First-principles data

Crystal, Space group, Functional, Result
monoclinic V2O3(SO4)2, #14, DFT (r2SCAN), dE_g/dP 22.2 meV/GPa; calculated band gap volume deformation potential -0.96 eV; calculated hydrostatic deformation potential of the lowest direct gap (dE/d ln V) -0.99 eV; inverse volume compressibility 43.1 GPa
monoclinic C12H18O4, #9, r2SCAN+rVV10, dE_g/dP -59.3 meV/GPa; calculated band gap volume deformation potential 0.74 eV; calculated hydrostatic deformation potential of the lowest direct gap (dE/d ln V) 0.74 eV; inverse volume compressibility 12.4 GPa
olivine-type Mn2SiS4, #62, DFT (r2SCAN), dE_g/dP -57.1 meV/GPa; calculated band gap volume deformation potential 3.46 eV; calculated hydrostatic deformation potential of the lowest direct gap (dE/d ln V) 3.46 eV; logarithmic volume derivative of the magnetic moment 0.17; inverse volume compressibility 60.6 GPa
monoclinic Sb4Se3S3, #11, r2SCAN+rVV10, dE_g/dP -25.5 meV/GPa; calculated band gap volume deformation potential 0.62 eV; calculated hydrostatic deformation potential of the lowest direct gap (dE/d ln V) 0.52 eV; inverse volume compressibility 24.2 GPa
monoclinic AgBiGe2S6, #15, DFT (r2SCAN), dE_g/dP -39.3 meV/GPa; calculated band gap volume deformation potential 1.75 eV; calculated hydrostatic deformation potential of the lowest direct gap (dE/d ln V) 0.46 eV; inverse volume compressibility 44.5 GPa
tetragonal MgGaVO4, #91, r2SCAN+U, dE_g/dP -4.1 meV/GPa; calculated band gap volume deformation potential 0.79 eV; calculated hydrostatic deformation potential of the lowest direct gap (dE/d ln V) 0.54 eV; logarithmic volume derivative of the magnetic moment 0.21; inverse volume compressibility 193 GPa
LaMn3Ga4O12, Im-3, r2SCAN+U, dE_g/dP 20.8 meV/GPa; calculated band gap volume deformation potential -4.41 eV; calculated hydrostatic deformation potential of the lowest direct gap (dE/d ln V) -4.37 eV; logarithmic volume derivative of the magnetic moment 0.28; inverse volume compressibility 212 GPa
triclinic CuVF6, #2, DFT (r2SCAN), dE_g/dP -25.2 meV/GPa; calculated band gap volume deformation potential 0.62 eV; calculated hydrostatic deformation potential of the lowest direct gap (dE/d ln V) 0.56 eV; logarithmic volume derivative of the magnetic moment -0.07; inverse volume compressibility 24.4 GPa
monoclinic CuInZrSe3, #11, DFT (r2SCAN), dE_g/dP -133 meV/GPa; calculated band gap volume deformation potential 4.59 eV; calculated hydrostatic deformation potential of the lowest direct gap (dE/d ln V) 4.00 eV; inverse volume compressibility 34.4 GPa
monoclinic Mg2FeWO6, #14, r2SCAN+U, dE_g/dP -40.1 meV/GPa; calculated band gap volume deformation potential 5.60 eV; calculated hydrostatic deformation potential of the lowest direct gap (dE/d ln V) 5.57 eV; logarithmic volume derivative of the magnetic moment 0.03; inverse volume compressibility 139 GPa
C15H10CsNO4, P21, r2SCAN+rVV10, dE_g/dP -124 meV/GPa; calculated band gap volume deformation potential 1.89 eV; calculated hydrostatic deformation potential of the lowest direct gap (dE/d ln V) 1.85 eV; inverse volume compressibility 15.2 GPa
orthorhombic BiMn2O2(PO4), #62, r2SCAN+U, dE_g/dP -41.5 meV/GPa; calculated band gap volume deformation potential 3.65 eV; calculated hydrostatic deformation potential of the lowest direct gap (dE/d ln V) 3.53 eV; logarithmic volume derivative of the magnetic moment 0.07; inverse volume compressibility 87.9 GPa